Compound  Symmetry  System  Theory  Remark  Result
LaLiF<sub>4</sub>  P4/mmm  -  WC  doubtful  hole mass (harmonic mean over directions) 2.689 m_e
C6H7NO3  P21/m  at 3 GPa  PET-OMAD-S+D3(BJ) (machine-learned potential)  without LO-TO splitting  highest zone-center phonon 3159 cm-1